At the r²SCAN level, Al on Zn's site next to a vacancy of Zn in zinc-blende ZnS (F-43m) (charge -1) (remark: such values missed their lab check, which had only other elements) shows an initial-state S 2p binding-energy shift from the perfect crystal (one atom 4.0 Å from the defect's centre) of 0.09 eV, an initial-state Zn 2p binding-energy shift from the perfect crystal (mean over 3 atoms 4.9 Å from the defect's centre) of -0.63 eV, an initial-state Zn 2p binding-energy shift from the perfect crystal (one atom 5.0 Å from the defect's centre) of -0.64 eV and an initial-state Zn 2p binding-energy shift from the perfect crystal (one atom 5.6 Å from the defect's centre) of -0.66 eV.